First-principles data

hybrid DFT (HSE06) predicts that Ti4Ru2Ir [P-1] (remark: doubtful: it includes the strain energy of another functional's geometry) has an enthalpy of mixing ΔH$_{mix}$ from the R$\bar{3}$ end members Ti$_4$Ir$_3$ and Ti$_4$Ru$_3$ of -49.50 meV/atom.